Simulation summary

Within HSE06 hybrid DFT, the neutral hydrogen interstitial in hexagonal Mo₃VS₆Se₂ [P-6m2, no. 187] (36-atom cell) (remark: doubtful) is found to have a total spin moment per cell of 0.500 μB and a maximum local spin moment of 0.254 μB. a tetragonal AgCu₂Al(110) slab [P4mm, no. 99] (4.3 Å film) was studied in GGA-PBEsol, where its mean density of states in a window of roughly ±0.2 eV centred on EF equals 0.527 states/eV per atom. an orthorhombic CrIr(100) slab [Cmmm, no. 65] (8.6 Å film) was studied in r2SCAN meta-GGA (remark: doubtful), where its work function Φ equals 4.25 eV. Within HSE06 hybrid DFT, the (0001) surface of Mg2PtSn [P63/mmc] (8.4 Å film) is found to have a work function Φ of 2.65 eV.